DFT results

HSE12+SOC run on PbO2, (010) film, about 15 Å thick finished: ionization potential = 8.85 eV